{"compound": "VFeB₆", "space_group": "Pmn2₁, orthorhombic", "system": "dilute Cu impurity", "method": "r²SCAN", "solution energy of Cu [eV]": 1.38, "ΔH_sol(Cu) at saturation [eV]": 1.38, "Cu-induced volume change per dopant atom [Å³]": 1.9, "heat of solution at saturation minus that from the element [eV]": 0.00}
{"compound": "Np4Zr5C5N4", "space_group": "I4/mmm", "system": "dilute Cu solute", "method": "r²SCAN", "solution energy of Cu [eV]": 1.80, "ΔH_sol(Cu) at saturation [eV]": 1.85, "Cu-induced volume change per dopant atom [Å³]": 10.5, "heat of solution at saturation minus that from the element [eV]": 0.05}